At the PET-MAD-S 1.6 (machine-learned potential) level, orthorhombic Ti2Hf3Nb2C7 (space group Imm2) (at 5 GPa) shows an atomic volume of 11.2 Å^3/atom. According to Tersoff (force field), orthorhombic Si3Ge5 (space group Pmm2) (-1.5% biaxial strain in the (100) plane) has an atomic volume of 21.1 Å^3/atom. At the PBEsol level, tetragonal Sn2GeSiO8 (space group I-4) shows a C33 of 221.1 GPa, a C44 of 38.20 GPa, a Hill-averaged Poisson ratio of 0.368, a longitudinal sound velocity v_l (polycrystalline) of 6.564 km s⁻¹, a shear sound speed (polycrystalline) of 3.002 km s⁻¹ and a Debye temperature Θ_D from the average sound velocity of 466.2 K. According to PBEsol, L12 NbRu3 (space group Pm-3m) (at 7.5 GPa) (remark: without LO-TO splitting) has a top zone-centre optical mode of 225 1/cm. At the HSE06@PBE level, monoclinic Y2Ge2O7 (space group C2/m) shows a calculated band gap of 5.90 eV. At the rigid-ion Morse (force field) level, Ca2SnO4 (space group Pbam) (-1.5% uniaxial strain along [001]) (remark: without LO-TO splitting) shows a top zone-centre optical mode of 728 1/cm. According to LDA, Bi7As3 (space group Cm) (-2% biaxial strain in the (010) plane) (remark: doubtful) has a density of electronic states g(E) within roughly 0.2 eV on either side of the Fermi level of 0.151 states/eV per atom. According to r2SCAN, monoclinic Fe3CoPt4 (space group C2/m) (remark: doubtful: it includes the strain energy of another functional's geometry) has a heat of formation of -0.32 eV per atom. At the LDA level, FeCr2Se4 (space group C2/m) (-1.5% biaxial strain in the (010) plane) shows a density of electronic states g(E) within roughly 0.2 eV on either side of the Fermi level of 0.818 states/eV per atom, a strain energy per atom of 5.158 meV/atom and a mean in-plane stress σ_∥ (positive = tensile) of -3.782 GPa. At the r2SCAN level, rhombohedral InBN2 (space group R3m) (at 2 GPa) shows a calculated band gap of 1.19 eV. According to PBEsol, monoclinic Sr2HfSnO6 (space group C2/m) (at 4 GPa) has a calculated band gap of 4.34 eV. At the r2SCAN level, rhombohedral SrCaO2 (space group R-3m) (+2.4% uniaxial strain along [0001]) shows a calculated direct band gap of 4.114 eV. At the PBEsol level, Al3P2As (space group P3m1) (-1% uniaxial strain along [0001]) shows a lowest q = 0 optical phonon frequency ν_opt (minus sign if imaginary) of 73.31 1/cm and an ε_∞ (isotropic average) of 8.697. According to Stillinger-Weber (force field), trigonal Hg4S2SeTe (space group P3m1) has a lowest q = 0 optical phonon frequency ν_opt (minus sign if imaginary) of 30.71 1/cm. At the r2SCAN level, hexagonal GaTaC2 (space group P63mc) (on the lattice of GaVC2) shows a calculated direct band gap of 1.377 eV. At the rigid-ion Morse (force field) level, rhombohedral MgCoTi2O6 (space group R3) (+3.6% uniaxial strain along [1-100], other dimensions held) shows a strain energy per atom of 12.65 meV/atom and an applied uniaxial stress (σ > 0 for tension) of 10.22 GPa. According to MACE-MPA-0 (machine-learned potential), orthorhombic Hf2TiVO8 (space group Cmm2) has an atomic volume of 11.7 Å^3/atom. At the MACE-MPA-0 (machine-learned potential) level, orthorhombic TaTiN2 (space group Amm2) shows a bulk modulus B of 327 GPa. At the r2SCAN level, monoclinic Al4PN3 (space group Cm) shows an atomic volume of 12.6 Å^3/atom. According to PBEsol, cubic TiNiAl2 (space group Fm-3m) (at 4.5 GPa) (remark: doubtful) has a magnetization M of 0.05 Bohr magnetons per atom. According to PET-OMat-S (machine-learned potential), trigonal CoPtCu (space group P3m1) has a heat of formation of 0.01 eV per atom. According to RPBE, an atomically thin sheet of BiSbTe3 has a lowest q = 0 optical phonon frequency ν_opt (minus sign if imaginary) of 39.35 1/cm. According to PBEsol, Hf3ZrO8 (space group Amm2) (+1.6% biaxial strain in the (001) plane, other dimensions held) has a calculated band gap of 4.13 eV. According to SCAN, an atomically thin sheet of YGe2SbS5 (remark: doubtful) has an ionisation energy of 5.71 eV.